{"formula": "C22H18Cl2N2Pd", "sg": "#2", "xc": "r²SCAN+rVV10", "effective mass of electrons [m_e]": 28.00}
{"formula": "YPu3O8", "sg": "#166", "xc": "r²SCAN+U", "theoretical band-gap energy (incl. SOC) [eV]": 0.00}
{"formula": "RbCuAuBr6", "sg": "#1", "xc": "r²SCAN+rVV10", "effective mass of electrons [m_e]": 11.00}
{"formula": "C12H34Cl6O14Tb2", "sg": "#2", "xc": "r²SCAN+rVV10", "remark": "4f levels left out", "theoretical electronic band gap [eV]": 5.90}